DFT results

C8H8Cd2N16 in P21/c, no. 14 / r2SCAN+rVV10 / electron band mass: 35.00 m0
Na3USe4 in Cmmm / r2SCAN+rVV10 / electron band mass: 7.20 m0